Compound & Symmetry & Functional & Result \\
\hline
GeMg$_{2}$Rh$_{2}$ & Immm & DFT-r2SCAN & volume 17 Å³ per atom \\
Pt6AlGe & P4/mmm & DFT-r2SCAN & electrons per atom (filled shells, Pt 5d) 9.0; band centre from the Fermi level (filled shells, Pt 5d) -3.65 eV; electrons per atom (filled shells, Al 3p) 2.0; band centre from the Fermi level (filled shells, Al 3p) -5.28 eV; electrons per atom (filled shells, Ge 4s) 1.6; band centre from the Fermi level (filled shells, Ge 4s) -8.87 eV \\
Pd$_{5}$Pt$_{2}$Zn & Pbam & DFT-r2SCAN & formation energy -0.2 eV per atom \\
C12H24Ba2Cl2N4NiO18 & P-1 & r²SCAN+U+rVV10 & mean Bader charge (Cl) -0.76 e \\
AlMg$_{2}$Ni$_{2}$ & C2/c & DFT-r2SCAN & unscreened plasma energy of free electrons 3.94 eV; least unscreened plasma energy over polarisations 3.17 eV; lowest plasmon 14.08 eV; plasmonic quality −ε1/ε2 at 633 nm 0.42; sunlight absorbed by an opaque piece 35 %; daylight through a 10 nm film 26 % \\
IrPt$_{4}$Rh$_{4}$ & I4/mmm & DFT-r2SCAN & volume 14 Å³ per atom \\
F$_{3}$Mn$_{2}$O & Pnma & r²SCAN+U & net magnetic moment 0.0 μB per atom \\
AsO$_{9}$V$_{3}$ & Cc & DFT-r2SCAN & distance to the next valence band 0.08 eV \\